Computed values

Crystal & Case & Functional & Quadrupole coupling constant of ⁶⁷Zn [MHz] & Voronoi atomic spin population ρ [electrons] \\
\hline
wurtzite ZnO & zinc vacancy next to lithium incorporated on the zinc sublattice, charge -1, spin 1, about C1 symmetry, nucleus: Zn with 4 O at 1.95 to 1.97 Å, 1.97 Å from the atom with the most spin, the higher in isotropic coupling's size of 2 such & r2SCAN on HSE06 geometries & 11.0 & 0.011 \\